DFT results

ωB97M-V/SMD//B3LYP-D4 run on HF attack in aqueous solution that breaks the Si–Si bond of SiH(OH)-Si on a (100)-type edge of a ten-atom silicon cage passivated with hydrogen, 3 further explicit waters, etchant at 1 mol/L, associative path (remark: this method missed its lab check; in ωB97M-V/SMD it lies below a neighboring minimum, so is no barrier from that side) finished: Gibbs activation energy ΔG‡ of TS1 measured from the separate reactants (2 H transfers with formation of the Si-F bond, 25 °C) = 53.1 kJ mol⁻¹
a collision-limit estimate on ωB97M(2)//PBE0-D3(BJ) run on gas-phase reaction Ru(nacnac)2 → Ru(nacnac) + nacnac, nacnac: N,N'-dimethyl-2,4-pentanediiminato (remark: not checked against measurements; a ground state's spin is unsure) finished: log10 of an upper bound on the high-pressure rate constant in s⁻¹ at 200 °C = -27.9, log10 of an upper bound on the high-pressure rate constant in s⁻¹ at 300 °C = -19.1, log10 of an upper bound on the high-pressure rate constant in s⁻¹ at 400 °C = -12.9
r²SCAN on HSE06 geometries run on zinc-blende Si0.5Ge0.5, Ge vacancy (V_Ge), an ordered alloy, charge -3, spin 1/2, about C2v symmetry, nucleus: Si with 4 Ge at 2.40 to 2.43 Å, 4.32 Å from the atom with the most spin, mean of 4 alike (remark: a lower, rearranged state exists; the state is in doubt; the isotropic part lacks core polarization) finished: isotropic hyperfine interaction with the ²⁹Si nucleus = -15.3 MHz, ²⁹Si dipolar hyperfine coupling T (A∥ = a_iso + 2T) = -2.23 MHz
ωB97M-V//ωB97X-D3(BJ) run on gaseous SiF(SMe), name: fluoro(methanethiolato)silicon (remark: not checked against measurements) finished: adiabatic ionisation potential (AIP) = 9.05 eV
transition-state theory on ωB97M-V//r²SCAN+rVV10 with a CCSD(T) cluster correction run on β-Si3N4(0001) with a NH2 coverage of 6.0 nm⁻² and a NH coverage of 6.0 nm⁻², etch step (*N)SiF3 + H2O(g) + H2O(g) → *NH + H2O(g) + SiF3(OH)(g) (H2O breaking the last Si-N back bond, with a second H2O as the proton's relay; once the site has reacted with 2 HF; the site also has a dative bond), 1.50 nm² cell (remark: r2SCAN+rVV10 missed its lab check on barriers; a higher saddle may lie on the way; other bonds change too; the reference surface relaxed to a lower form) finished: common logarithm of the elementary-step rate constant in s⁻¹ at 25 °C, referenced to the adsorbed state = -8.7, common logarithm of the elementary-step rate constant in s⁻¹ at 250 °C, referenced to the adsorbed state = -0.7, common logarithm of the elementary-step rate constant in s⁻¹ at 600 °C, referenced to the adsorbed state = 3.5
rev-vdW-DF2 on r²SCAN+rVV10 geometries run on Ta2O5 in the amorphous state, one H2 molecule, at one cell's bottleneck, in a ring of 5 Ta and 5 O atoms, centred 1.83 Å from the nearest atom of the undisturbed glass, closest contact H to O 2.14 Å (remark: not checked against measurements; a learned potential made the glass) finished: permeation barrier (highest point on the lowest-barrier path through the glass, relative to the free gas) = 0.39 eV, energy barrier for diffusion along the easiest path through the glass (highest point minus lowest-energy site) = 0.47 eV
r²SCAN + SOC + Boltzmann transport with a constant mean free path run on CaPtIn2 (Cmcm), r2SCAN structure, axes a < c < b (remark: not checked against measurements) finished: transverse Lorentz-force magnetoresistance Δρ/ρ (mean over three axes, B × MFP = 100 T nm) = 2.8 %, transverse Lorentz-force magnetoresistance Δρ/ρ (mean over three axes, B × MFP = 1000 T nm) = 66 %, longitudinal orbital MR (three-axis average, field × mean free path = 100 T nm) = 0.85 %, longitudinal orbital MR (three-axis average, field × mean free path = 1000 T nm) = 16 %
harmonic transition-state theory on RPBE//rev-vdW-DF2 run on CH3C(ads) → CH3(ads) + C(ads) on Rh(211) finished: log10 of the forward rate coefficient in s⁻¹ at 200 °C = -2.0, log10 of the forward rate coefficient in s⁻¹ at 300 °C = 0.7, log10 of the forward rate coefficient in s⁻¹ at 400 °C = 2.6, log10 kb (s⁻¹ per site, unit coverages) at 300 °C = 1.9